First-principles data

hybrid DFT (HSE06) run on VSeTe, 2D slab finished: highest spin moment of any atom = 1.265 Bohr magnetons
DFT (r2SCAN) run on trigonal YCrTeO6 [No. 163] finished: magnetic moment per atom = 0.33 μB per atom
RPBE run on rhombohedral LaRh3 [No. 166] finished: DOS within ~0.4 eV of EF = 1.014 states/eV per atom
PET-MAD-S 1.6 (machine-learned potential) run on rhombohedral SnPbSe2 [No. 166], -3.6% biaxial strain parallel to (10-10), zero out-of-plane strain finished: elastic strain energy = 27.79 meV/atom, average of the two in-plane principal stresses (tension taken as positive) = -4.723 GPa